Within PBE0-D3(BJ)/SMD//B3LYP-D4, F⁻-induced Si–N bond scission in SiF3-NHSi(OH)3 (a cluster representing silicon nitride) in water (microsolvated by 3 extra waters, 1 mol/L etchant, associative route) (remark: this method missed its lab check) is found to have a Gibbs energy of the third intermediate relative to the separated reactants (adduct, 25 °C) of -51.5 kJ/mol, a Gibbs energy of the fourth transition state relative to the separated reactants (Si-N breaks, 25 °C) of -35.4 kJ/mol and a Gibbs energy of the product complex relative to the separated reactants (25 °C) of -53.9 kJ/mol.

An O atom (neighbours Ga at 1.85 Å (which has 3 O), Ga at 1.92 Å (4 O), Zn at 2.48 Å (5 O), In at 2.49 Å (6 O); 2.53 Å from the defect) at an O vacancy with one H 3.4 Å away (charge 0; as H on metal; the missing O was bonded to 2 In and 2 Ga; the metals nearest to the vacant site are Ga at 1.9 Å, In at 2.0 Å, Zn at 2.2 Å, Ga at 2.9 Å and Zn at 3.7 Å) in amorphous In-Ga-Zn-O (In:Ga:Zn = 3:2:1) was studied in r2SCAN (remark: not checked against measurements; a learned potential made the glass; this form is never the stable one in HSE06), where its isotropic ¹⁷O hyperfine coupling equals -48.1 MHz, its principal ¹⁷O hyperfine value (smallest in size) equals -36.4 MHz, its principal ¹⁷O hyperfine value (middle in size) equals -36.7 MHz and its principal ¹⁷O hyperfine value (largest in size) equals -71.3 MHz.

Within HSE06, F on O's site next to P on Si's site in HfSiO4 (I41/amd) (in its lowest form at each charge) (remark: not checked against measurements) is found to have a change in formation energy at a hydrostatic volume change of -1.5% (charge -4, Fermi level at the valence band top) of 355 meV, a change in formation energy at a hydrostatic volume change of +1.5% (charge -4, Fermi level at the valence band top) of -397 meV, a change in formation energy at -2% biaxial strain in the (001) plane (charge -4, Fermi level at the valence band top) of 360 meV, a change in formation energy at +2% biaxial strain in the (001) plane (charge -4, Fermi level at the valence band top) of -575 meV, a change in formation energy at -1% strain under uniaxial stress along [100] in the most favourable orientation (charge -4, Fermi level at the valence band top) of 56 meV and a change in formation energy at +1% strain under uniaxial stress along [100] in the most favourable orientation (charge -4, Fermi level at the valence band top) of -160 meV.

The reaction O-H* + O-As(NMe2)2* → (O)2As(NMe2)* + HNMe2 (later ligand exchange; following O-H* + As(NMe2)3 → O-As(NMe2)2* + HNMe2; the grafted As is bonded to one O of the surface) on SiO2 (amorphous, OH coverage 4.1 nm⁻²) (periodic cell with a 1.45 nm² cross section) was studied in r2SCAN+rVV10 (remark: one patch of a glass that a learned potential made; the saddle covers only part of the step), where its change in the cell's outward dipole (at the transition state, from the surface before the step) equals 0.36 e Å.

Ru (Fm-3m) (under a constant hydrostatic pressure of 4 GPa, in tension along [111], other stresses relaxed, stress and strain counted from the hydrostatic state) was studied in r2SCAN (remark: not checked against measurements; in r2SCAN an instability sets in before the peak), where its ideal tensile strength (first peak of the true stress) equals 55.4 GPa and its engineering tensile strain at the peak stress equals 20 %.

Within RPBE on r2SCAN geometries, one impact of a neutral 25 eV Ne atom on fluorine-terminated silicon (100) in the 2×1 reconstruction (one F at each end of every dimer) (normal incidence, aim point 0.1 Å from the highest-lying Si, line–atom distances 0.59 Å (F, 1.5 Å above top) and 0.10 Å (Si, at top), 0 K slab, at the peak of the force on the projectile) (remark: not checked against measurements; one trajectory, not a mean) is found to have a potential energy (relative to the slab at rest and the projectile far away) of 10.70 eV.

Within HSE06, defect complex of Al_In and F near the interface of amorphous HfO2 on amorphous In2O3 (distance from interface 1 into the amorphous In2O3: 6.7 Å) (remark: one site in one model) is found to have a net spin moment (charge state -1) of 0.00 μB.

Within PBEsol on r2SCAN geometries, Sn diffusion by exchange with a vacancy in Ti2AlN (P6_3/mmc) (Al-site substitutional–vacancy pair, vacancy also on the Al site) (remark: not checked against measurements; activation energies built on it missed their lab check) is found to have a migration barrier (within the (001) plane) of 0.75 eV and a top of the highest hop in which the guest moves (above the lowest guest-vacancy pair) of 0.62 eV.

Within HSE06, a near-interface Si dangling-bond defect backed by one Si and two O in SiO2 on Si(110) (1.4 Å into the amorphous SiO2 from interface 1, total charge 0, reaction: Si-F + H2O → Si-OH + HF) (remark: one path at one site in one model; the products have a lower arrangement; not checked against measurements) is found to have an energy of the final state relative to the neutral passivated site alone and H2O in the gas of 0.87 eV.

the reaction SiBr3CH3* → SiBr2CH3* + Br* on Si-terminated ZrSi2(021) (axes c < a < b) was studied in rev-vdW-DF2 (remark: not checked against measurements), where its reaction energy (each species adsorbed separately) equals -1.71 eV.

An N vacancy (charge +3; 6.1 Å into the Al0.25Ga0.75N from the interface at the Ga face (0001) of GaN; nearest its centre are Al at 2.4 Å, Ga at 2.4 Å and Ga at 2.4 Å) in a stack of Al0.25Ga0.75N coherently grown on (0001)-oriented GaN was studied in PBEsol on HSE06 geometries (remark: atoms' shifts narrowly missed their lab check; one small model of the interface; the alloy is an ordered stand-in), where its initial-state Al 2p binding-energy shift caused by the defect (one atom 2.4 Å from the defect's centre) equals 1.70 eV, its initial-state Ga 2p binding-energy shift caused by the defect (mean over 2 atoms 2.4 Å from the defect's centre) equals 1.93 eV, its initial-state Ga 2p binding-energy shift caused by the defect (one atom 2.5 Å from the defect's centre) equals 1.71 eV, its initial-state N 1s binding-energy shift caused by the defect (mean over 2 atoms 3.1 Å from the defect's centre, the lower in value of 2 sorts there) equals 1.16 eV, its initial-state N 1s binding-energy shift caused by the defect (one atom 3.1 Å from the defect's centre, the higher in value of 2 sorts there) equals 1.26 eV and its initial-state Ga 2p binding-energy shift caused by the defect (one atom 3.2 Å from the defect's centre) equals 1.18 eV.

Within LAK with a full core hole on r2SCAN geometries, an O atom (neighbours Ga at 1.84 Å (which has 5 O), Ga at 1.88 Å (4 O), Zn at 1.96 Å (4 O)) in amorphous oxide of Ga and Zn in the atomic ratio 1:1 (melt-quench model no. 3, without defects, 1 eV smearing, energy calibration from the experimental ZnO peak position) (remark: such values missed their lab check; a learned potential made the glass) is found to have an onset of the O K-edge absorption (where the cross-section reaches 0.25 Mb) of 531.96 eV, a centroid of the O K-edge absorption (over 528 to 548 eV) of 539.13 eV, a peak energy of the O K-edge absorption (1st of 4 peaks) of 534.8 eV, a peak energy of the O K-edge absorption (2nd of 4 peaks) of 538.2 eV, a peak energy of the O K-edge absorption (3rd of 4 peaks) of 541.7 eV and a peak energy of the O K-edge absorption (4th of 4 peaks) of 547.1 eV.

Within r2SCAN ΔSCF on r2SCAN+rVV10 geometries, an F atom (in F5W; bonded to W; F-W 1.83 Å; one of 3 alike) of the adsorbed product of the step WF6 → WF5* + F* on clean GaN(10-10) (θ = 1.01 nm⁻²) (remark: not checked against measurements; the product may have lower forms; less sure, as electrons probably drifted into a level that the hole pulls down) is found to have a core-level F 1s binding-energy shift (relative to F bonded to W in gaseous WF6) of -2.94 eV and a final-state (screening) part of the F 1s shift (relative to F bonded to W in gaseous WF6) of -1.98 eV.

A W atom (in C4O4W; bonded to 4 C, and to 4 Al of the surface) of the adsorbed product of the step W(CO)5* → W(CO)4* + CO* (earlier: W(CO)6 dissociates at its bond to CO) on bare Al(111) (coverage 0.91 per nm²) was studied in r2SCAN+rVV10 (remark: the product may have lower forms), where its shortest bond length W-C equals 1.98 Å, its longest bond length W-C equals 2.02 Å, its shortest bond length W-Al (to the surface) equals 2.67 Å, its longest bond length W-Al (to the surface) equals 3.13 Å and its height above the adsorbate-free surface's top heavy atom equals 2.1 Å.

Within r2SCAN, a Zn atom (bonded to 4 O; 2.45 Å from the defect) at interstitial H (charge -1; as a hydroxyl; nearest metals Zn at 2.4 Å, In at 2.4 Å, Zn at 2.4 Å, In at 2.5 Å and Zn at 2.9 Å) in amorphous In-Ga-Zn-O (In:Ga:Zn = 5:1:6) (remark: such values missed their lab check; a learned potential made the glass; the structure isn't a minimum in HSE06; it may ionize in a larger cell; metals trap two of the electrons, and in HSE06 such forms are almost never as stable as charge +1) is found to have a quadrupole coupling C_Q of ⁶⁷Zn of 27.2 MHz and a field-gradient asymmetry η of 0.67.

An O atom (bonded to 2 In and 1 Ga at 1.83 to 2.10 Å) in amorphous oxide of In and Ga in the atomic ratio 3:1 (defect-free quenched configuration #7) was studied in HSE06 on r2SCAN geometries (remark: such values missed their lab check; a learned potential made the glass), where its quadrupole coupling C_Q of ¹⁷O equals 5.34 MHz.

ZnSe (F-43m) at a substitutional Al doping level of 6.9×10²⁰ cm⁻³ (Zn-site dopant fraction x = 3.12%) (neutral dopants on a regular lattice, r2SCAN cell of the dopant-free crystal, SOC off) was studied in HSE06 on r2SCAN geometries (remark: this method missed its lab check; the sampled k-points may miss some valleys), where its rise of the absorption edge (undoped host with as many electrons in jellium) equals 1.273 eV, its optical effective mass (undoped host with as many electrons in jellium) equals 0.364 m_e and its unscreened plasma energy (undoped host with as many electrons in jellium) equals 1.61 eV.

Within r2SCAN+rVV10, one triplet O2 molecule in amorphous phase of HfO2 (bottleneck geometry for a single cell: centre to nearest atom of the empty glass 1.52 Å, shortest guest–glass separation O···O 2.11 Å) (remark: not checked against measurements; a learned potential made the glass; bonds of the glass change; the search can miss sites where the gas takes an electron or reacts; for the intact gas, which may also react with the glass; the gas only turns or shifts at the saddle; the gas is partly an ion, which semilocal DFT favours; some of the gas's spin passes to the glass; a lower path may be missing) is found to have a barrier to permeation (highest point of the easiest path through the glass, relative to the free gas) of 3.76 eV, a barrier to diffusion (highest point of the easiest path through the glass, relative to the lowest site) of 2.04 eV and a zero-point correction to the barrier to permeation of 0.05 eV.

Zn_6 on Mo(110)-(2×1)-O (0.5 ML, threefold hollow sites) (most stable three-dimensional or standing geometry) was studied in r2SCAN+rVV10, where its shortest Zn-Zn distance within the cluster equals 2.39 Å, its shortest distance to a surface O atom equals 2.02 Å, its net Bader charge on the cluster equals 0.99 e, its net Hirshfeld spin moment on the cluster equals 0.0 μB and its adhesion energy against the free cluster frozen in this shape (positive if bound) equals 7.19 eV.

Within r2SCAN-D4//ωB97X-D3(BJ), the gas-phase protonolysis Ta(N(CH3)2)5 + CH3OH → Ta(N(CH3)2)4(CH3O) + HN(CH3)2 (remark: the same calculation in ωB97M-V missed its lab check on transition metals' reaction enthalpies) is found to have a reaction enthalpy at 298 K of -63.6 kJ/mol.

gaseous VBr3 (name: vanadium tribromide) was studied in binary-encounter-Bethe (BEB) theory on G0W0 levels//ωB97X-D3(BJ) (remark: not checked against measurements), where its total electron-impact ionization cross section at 10 eV equals 0.0110 Å², its total electron-impact ionization cross section at 12 eV equals 0.555 Å², its total electron-impact ionization cross section at 15 eV equals 3.42 Å², its total electron-impact ionization cross section at 20 eV equals 7.48 Å², its total electron-impact ionization cross section at 30 eV equals 12.3 Å² and its total electron-impact ionization cross section at 50 eV equals 15.6 Å².

Within r2SCAN+rVV10 with HSE06 band edges, Au at the Ge position in ordered GeSe0.75S0.25 (P-1) (ordered alloy, host site 2i (neighbors: 1 × S, 2 × Se, ⟨d⟩ = 2.53 Å)) (remark: such peaks were too low in GaN; this method missed its lab check on levels) is found to have an emission peak if radiative (hole capture at charge -3) of 0.73 eV.

Within RPBE molecular dynamics, one impact of a neutral 35 eV Ar atom on bare a-InGaZnO4 surface (incident along the surface normal, impact point 0.1 Å from the centre of the widest gap among the topmost atoms, path 1.13 Å from O at 1.8 Å below the top and 1.83 Å from Zn at 2.4 Å below the top, substrate at 0 K) (remark: not checked against measurements; one trajectory, not a mean; a learned potential made the glass) is found to have a kinetic energy of the reflected Ar of 1.97 eV and a share of its energy that the reflected Ar keeps of 5.6 %.

the aqueous conversion of [WF(OH)5]²⁻ (octahedral, triplet) to [WO2F(OH)]²⁻ (square planar, singlet) (balanced by liquid water) was studied in ωB97M-V/SMD//B3LYP-D4 with no outer waters (remark: not checked against measurements), where its standard Gibbs energy change at 25 °C equals 18.6 kJ/mol.

An O atom (neighbours Zn at 2.00 Å (which has 4 O), In at 2.14 Å (5 O), In at 2.19 Å (5 O), In at 2.23 Å (7 O)) in amorphous oxide of In and Zn in the atomic ratio 5:1 (defect-free quenched configuration #3) was studied in r2SCAN (remark: not checked against measurements; a learned potential made the glass), where its initial-state O 1s binding-energy shift (relative to its element's mean in the defect-free film) equals -0.12 eV.

Within HSE06, Pd at the Si position in beta-Si3N4 (charge -3, spin 1/2, about C1 symmetry, nucleus: N with 2 Si at 1.65 Å and 1 Pd at 2.13 Å, 2.13 Å from the atom with the most spin) is found to have an isotropic ¹⁴N hyperfine coupling a of 49.8 MHz, an axial ¹⁴N hyperfine coupling b (A∥ = a + 2b) of 7.05 MHz, a quadrupole coupling eQVzz/h of ¹⁴N of -2.01 MHz, a field-gradient asymmetry η of 0.13, a net spin on the atom (in its Voronoi cell) of 0.145 electrons and a net s spin on the atom (in its PAW sphere) of 0.018 electrons.

(Ca, Hf) co-doped layered hexagonal AlN with 8.33% Ca and 8.33% Hf on the cation sites, layers held flat (εxx = εyy = +1% referred to the wurtzite phase's (0001) plane, one SQS realization, Al40Ca4Hf4N48) was studied in r2SCAN (remark: not checked against measurements), where its lattice constant a equals 3.239 Å and its lattice constant c equals 4.502 Å.

Pd at the Al position in PtAl2 (Fm-3m) (Δμi ≤ 0 and vacancy E_f ≥ 0 as the only bounds on the rich limits, no limits from other compounds) was studied in RPBE on r2SCAN geometries (remark: not checked against measurements), where its solution energy (Pt-rich, Pd from bulk Pd) equals -0.44 eV and its solution energy (Al-rich, Pd from bulk Pd) equals 0.88 eV.

Cu(P(CH3)3)(acac) adsorbed on Al-terminated θ-CuAl2(001) precovered with 5.5 CH3 per nm² (1.83 nm² cell, acac: acetylacetonate) was studied in optB88-vdW//rev-vdW-DF2 (remark: the same calculation in rev-vdW-DF2 missed its lab check on clean surfaces; the surface itself rearranges; the layer rearranges into a higher form than its reference, and a lower one may exist; it may split as it lands; a bond is so stretched that an adsorbate may be little more than its pieces; the clean surface was searched harder than the layer), where its change in adsorption energy from the clean surface (positive if weaker) equals 0.77 eV.

Co on Ga's site in beta-Ga2O3 (C2/m) (on the Ga site with 6 O neighbours at a mean 2.00 Å, net spin 0 μB at charge 0 and 1 μB at charge -1, in a metastable form at charge -1) was studied in HSE06 (remark: the spin is unsure; a lower electronic state was found; a real capture probably passes through an excited state; the host also self-traps holes; such barriers missed their lab check, and real ones can be far lower), where its classical capture barrier from the configuration-coordinate curves (hole capture at charge -1) equals 0.76 eV and its Marcus capture barrier (hole capture at charge -1) equals 0.72 eV.

a shorted FeCAP made of (111)-oriented Pca21 HfO2 and Ru(0001) electrodes (6 cation planes thick, hcp Ru strained to fit the film, abrupt single-domain model, polarization counted from cubic fluorite, with 1/2 H added for each outermost cation at its top interface, polarized toward the top interface, at the interface that the polarization points away from) was studied in r2SCAN+rVV10 (remark: not checked against measurements), where its distance from the film's outermost cations to the electrode's first plane equals 2.90 Å, its buckling of the electrode's first plane equals 0.14 Å, its Bader charge of the nearer half of the electrode equals 1.28 e/nm², its mean Bader charge of the film's outermost O equals -1.24 e and its greatest height of the film's O beyond its outermost cations equals 0.98 Å.

Within r2SCAN+rVV10//rev-vdW-DF2, the elementary step PF3* + * → PF2* + F* on Mo5Si3(110) with Si termination (remark: the same calculation in rev-vdW-DF2 missed its lab check) is found to have an activation barrier from the adsorbed reactant of 0.93 eV and an energy of the transition state relative to the gas-phase reactant of -0.57 eV.